DFT results

Task: estimate the DFT (r2SCAN) result for ReO2 (Pbcn).
Answer: centre of the filled O p states -5.88 eV